NbSn2Se2S4 [C2/m]
functional: r²SCAN+D3(BJ)
mean distance from S to its 3 nearest neighbours: 2.558 Å
mean distance from Se to its 3 nearest neighbours: 2.661 Å